DFT results

[PBEsol ΔSCF on r2SCAN+rVV10 geometries] clean Pd(111), surface Pd atom (bonded to 9 Pd, and to Mo of the adsorbate; 0.1 Å below the adsorbate-free surface's top heavy atom; one of 2 alike) beside the adsorbed product of the step MoCl5 → MoCl4* + Cl*, coverage = 0.95/nm2 (remark: its lab check passed, but had no case like this; may be in another magnetic state; the product may have lower forms): binding energy of the Pd 3d5/2 photoemission line (zero at the Fermi level, calibrated using one measured line) = 335.67 eV, Pd 3d5/2 BE shift from the substrate signal = 0.58 eV